First-principles data

compound & symmetry & system & functional & remark & result \\
\hline
amorphous 3:2:1 indium-gallium-zinc oxide & - & O atom (bonded to 2 In and 1 Ga; 2.89 Å from the defect) at an O vacancy holding one H (charge -1; as H on metal; the missing O was bonded to 2 In and 2 Ga; nearest metals Ga at 1.6 Å, In at 2.1 Å, Ga at 2.2 Å, In at 2.8 Å and Zn at 3.4 Å) & HSE06 on r2SCAN geometries & such values missed their lab check; a learned potential made the glass; it may ionize in a larger cell; metals trap two of the electrons, and in HSE06 such forms are almost never as stable as charge +1 & oxygen-17 quadrupolar coupling C_Q 4.80 MHz \\
Si52N56H16 supercell representing Si-rich amorphous SiN:H with 13 at% H & - & reaction Si-H + NH3 → Si-NH2 + H2 of one molecule with one Si-H bond, at one 1.49 Å bond picked for a low transition state, with the attacked Si bonded to 2 H and 2 N, and the leaving H to 1 Si & rev-vdW-DF2 on r2SCAN+rVV10 geometries & not checked against measurements; the glass is a bond-switching model & energy of the pre-reaction complex relative to the gas-phase molecule and the bare glass -0.18 eV \\
reactant complex of the gas-phase abstraction MoH2(EtCp)2 + CH3 → MoH2(cyclo[C(CHCH3)CHCHCHCH])(EtCp) + CH4 & - & doublet & PW6B95-D3(BJ)//ωB97X-D3(BJ) & not checked against measurements & H_rel (298 K, separated reactants as zero) -4.6 kJ mol⁻¹ \\
SiO2(101) (α-cristobalite, 4.9 single silanols/nm²) & - & reaction O-GeCl3* + H2O → O-GeCl2(OH)* + HCl (co-reactant's ligand exchange; following O-H* + GeCl4 → O-GeCl3* + HCl; the grafted Ge is bonded to one O of the surface), 1.63 nm² cell & r2SCAN+rVV10 & - & TS bond length of the new Ge-O bond 1.82 Å; TS bond length of the new H-O bond 1.12 Å; TS bond length of the new H-Cl bond 1.74 Å; transition-state O-H bond length, shorter of the two bonds broken 1.07 Å; transition-state O-H bond length, longer of the two bonds broken 1.30 Å; TS bond length of the scissile Ge-Cl bond 2.83 Å \\
vapor-phase ligand metathesis of Ga(C2H5)3 with GeH4 giving GaH(C2H5)2 and GeH3CH2CH3 & - & - & r2SCAN-D4//ωB97X-D3(BJ) & not checked against measurements & enthalpy barrier at 298 K with respect to the free reactants on the singlet potential energy surface 110.2 kJ mol⁻¹ \\
hydroxylated α-Al2O3(0001) termination with 15.3 μ-OH/nm² & - & O atom (bonded to C and Ti; accepting an H bond from O; one of 4 alike) of intact adsorbed Ti(OEt)4, coverage 0.73 per nm² & PBEsol ΔSCF on r2SCAN+rVV10 geometries & its lab check passed, but had no case like this & O 1s binding energy (referenced to the vacuum level of the adsorbate-free surface, calibrated to one measured line) 535.99 eV; O 1s binding energy shift relative to the substrate peak 1.65 eV \\
SiO2/Si(110) interface & - & O atom (bonded to 2 Si at 1.60 to 1.65 Å with an angle of 159°; 2.9 Å from the defect's centre; 0.4 Å into the amorphous SiO2 from the interface) at interstitial H (charge -1; 1.1 Å into the amorphous SiO2 from the interface) in a stack & HSE06 & one small model of the interface & ground-state intrinsic atomic orbital charge q_IAO of O -0.92 e \\
(0001)-oriented β-Si3N4 with 6.0 NH2 and 6.0 NH surface species per nm² & - & band of the C-H stretch of CH3 bonded to N (one mode per cell) at the reacting site before the step N-Hf(NH2)(NEtMe)2* + NH3 → N-Hf(NH2)2(NEtMe)* + HNEtMe (earlier: Hf(NEtMe)4 binds at N-H and loses NEtMe as HNEtMe, then NH3 replaces the grafted group's NEtMe with NH2, releasing HNEtMe), 1.5 nm² cell & rev-vdW-DF2 & such values missed their lab check in r2SCAN+rVV10 & wave number (harmonic) 2997 cm^-1 \\
Mg diffusion along the (10-12)[1-210] symmetric tilt grain boundary in hcp Ru & - & - & PBEsol & the same calculation in r2SCAN missed its lab check; may depend on the cell's width & magnesium interstitial or interstitialcy migration barrier in the [10-1-1] direction 3.01 eV \\
1L-PtS2 on polar 1L-CuGaP2Se6 & - & √3×√3 on 1×1 cells, rotated by 30°, the polar layer strained to fit, the polar layer's dipole towards PtS2, which lies on its side with the Cu & r2SCAN+rVV10 & not checked against measurements; the polarity is only the starting one, as the polar layer doesn't keep both & VBM relative to the vacuum level above, at K of the folded supercell Brillouin zone -5.410 eV; VBM weight on layer 1 from the bottom 99 %; VBM weight on layer 2 from the bottom 1 %; conduction band minimum relative to the vacuum above (at 0.72 of the way from Γ to K in the supercell's folded zone) -4.632 eV; proportion of the conduction-band-edge state localised in layer 1 from the bottom 5 %; proportion of the conduction-band-edge state localised in layer 2 from the bottom 95 % \\
amorphous In-Zn oxide (In:Zn = 2:1) & - & 48 In atoms, defect-free, quenched sample 6 & HSE06 on r2SCAN geometries & such values missed their lab check, which had only other elements; a learned potential made the glass & avg. ¹¹⁵In QCC magnitude (C_Q, all sites) 194 MHz; average magnitude of C_Q(¹¹⁵In) for the 18 In atoms bonded to 5 O 180 MHz; average magnitude of C_Q(¹¹⁵In) for the 28 In atoms bonded to 6 O 205 MHz \\
amorphous Ga-Zn oxide (Ga:Zn = 1:1) & - & O atom (bonded to 1 Ga and 3 Zn; 3.50 Å from the defect) at interstitial H (charge -1; as a hydroxyl; nearest metals Zn at 2.3 Å, Zn at 2.5 Å, Zn at 2.6 Å, Zn at 2.6 Å and Ga at 2.8 Å) & r²SCAN & such values missed their lab check; a learned potential made the glass; metals trap two of the electrons & oxygen-17 quadrupolar coupling C_Q 1.14 MHz; asymmetry ηQ of the quadrupole coupling tensor 0.50 \\
fluorinated monoclinic HfO2(-111), with 18.3 F per nm² & - & one impact of a neutral 25 eV Ar atom, incident at 30° from the normal, on a line that passes 1.72 Å from F 1.0 Å above the top and 1.09 Å from Hf 0.5 Å below the top, slab at 0 K & r2SCAN molecular dynamics & not checked against measurements; one trajectory, not a mean & kinetic energy of the scattered Ar 2.78 eV; fraction of incident energy retained by the reflected Ar 11.1 %; Ar reflection angle (from the surface normal) 26 degrees; lab-frame scattering angle of reflected Ar w.r.t. its incident direction 124 degrees \\
nickel monoaluminide & Pm-3m, No. 221 & Y on the Al site & PBEsol on r2SCAN geometries & not checked against measurements & solution energy of Y relative to bulk Y and bulk Al 1.98 eV \\
an As vacancy near the interface of Al2O3 on In0.5Ga0.5As(110) & - & 3.1 Å into the In0.5Ga0.5As from interface 1, the upper (110) face of In0.5Ga0.5As against Al2O3, at a site bonded to 2 Ga + 2 In & HISS & one site in one model; a metastable level in HSE06; the same calculation in HSE06 missed its lab check & defect transition level (+3/+2) above EV of In0.5Ga0.5As 0.11 eV \\
aqueous cleavage of the Si-Si bond of SiH2-SiH2 in the ring SiH2(SiH2)4 (a cluster model of amorphous silicon) by water & - & 3 further explicit waters, in pure water, direct path with no adduct & ωB97M-V/SMD//B3LYP-D4 & this method missed its lab check & gas-phase electronic energy component of the Gibbs free energy of activation at 25 °C 134.7 kJ mol⁻¹; contribution of implicit solvation to the free energy of activation at 25 °C -59.7 kJ mol⁻¹; ΔZPE‡ at 25 °C -4.6 kJ mol⁻¹; thermal enthalpy contribution to ΔG‡ at 25 °C -1.1 kJ mol⁻¹; −TΔS‡ at 25 °C 46.9 kJ mol⁻¹ \\
H at an interstitial site in amorphous In-Sn-Zn oxide (In:Sn:Zn = 1:1:1 at. ratio) & - & 150-atom sample no. 1, Fermi level at the conduction band minimum, against ½H2 & HSE06 (relaxed in HSE06) & a learned potential made the glass; not checked against measurements; includes a lasting rearrangement of the glass & formation energy of a hydroxyl with two nearby trapped electrons at the most stable site in charge state -1 0.36 eV \\
gaseous SiOF2 & - & name: difluorooxosilicon & binary-encounter-Bethe (BEB) theory on G0W0 levels//ωB97X-D3(BJ) & not checked against measurements & total EI cross section (200 eV) 5.51 Å²; total EI cross section (500 eV) 3.55 Å²; total EI cross section (1000 eV) 2.24 Å² \\
Ni(CH2CHCH2)2 adsorbed on Ni/Si-terminated NiSi(010) (axes b < a < c) & - & - & detailed balance with unit sticking on rev-vdW-DF2 & this method missed its lab check on binding energies; some starts fell apart, so it may be short-lived & log10 of the desorption rate constant in s⁻¹ at 200 °C -17.1; log10 of the desorption rate constant in s⁻¹ at 300 °C -10.8; log10 of the desorption rate constant in s⁻¹ at 400 °C -6.4 \\
layered hexagonal (held flat) Al0.75Sc0.25N with As on 4.17% of the anion sites & - & stress-free, one quasi-random Al36Sc12N46As2 cell & PBEsol & not checked against measurements & unit-cell parameter a 3.430 Å; c-axis lattice parameter 4.341 Å \\
HZO & Pc, No. 7 & Co on the Hf site, polar orthorhombic phase, Hf and Zr in alternate (001) planes, charge -3, spin 1, about C1 symmetry, nucleus: O with 2 Zr at 1.97 to 2.04 Å, 1 Co at 2.02 Å and 1 Hf at 2.88 Å, 2.02 Å from the atom with the most spin & r2SCAN on HSE06 geometries & the sign means little, as η is near 1 & ¹⁷O quadrupole coupling constant -1.71 MHz \\
tetragonal germanium dioxide & - & Mn on the Ge site, charge 0, spin 3/2, about D2h symmetry, nucleus: O with 3 Ge at 1.87 to 1.91 Å, 3.45 Å from the atom with the most spin, mean of 4 alike & PBEsol on HSE06 geometries & - & ¹⁷O isotropic hyperfine coupling constant -1.91 MHz; uniaxial hyperfine constant b of the oxygen-17 nucleus (A∥ = a + 2b) -0.40 MHz; ¹⁷O quadrupole coupling constant 7.78 MHz; Voronoi spin population of the atom 0.007 electrons \\
bare Cu(100) substrate & - & ordered monolayer of the thiol C11H25NS (R-SH → RS* + ½ H2, R = 11-aminoundecyl) & rev-vdW-DF2 & this kind of calculation missed its lab check; without the metal adatoms that real thiolates bind & packing density with the lowest energy per molecule among 3.94, 4.51 and 5.26 3.94 molecules/nm² \\
cubic yttrium oxide & - & Ge on the Y site complexed with Ge on the Y site, charge +1, spin 1/2, on the Y site with 6 O at a mean 2.28 Å and the Y site with 6 O at a mean 2.28 Å, about C1 symmetry, nucleus: O with 3 Y at 2.17 to 2.23 Å, 2.59 Å from the atom with the most spin & r2SCAN on HSE06 geometries & this charge is never the stable one & ¹⁷O quadrupole coupling constant -2.00 MHz; Voronoi spin population of the atom 0.074 electrons \\